Simulation summary

FO₂Pd in C222₁, -3% biaxial strain in the (010) plane by r2SCAN meta-GGA -> density of states within about 0.2 eV of the Fermi energy 0.453 states/eV per atom, strain energy per atom 10.93 meV/atom, half-trace of the in-plane stress tensor (compression negative) -5.439 GPa
Sc2FeAlC in P4/mmm by DFT-LDA -> lowest q = 0 optical phonon frequency ν_opt (minus sign if imaginary) 75.79 cm⁻¹
CuGaPtSc in F4̄3m by HSE12s -> calculated energy gap 0.00 eV
Ni₃PdPtY in Imma by HSE06 hybrid DFT (remark: doubtful: it includes the strain energy of another functional's geometry) -> heat of formation -0.42 eV per atom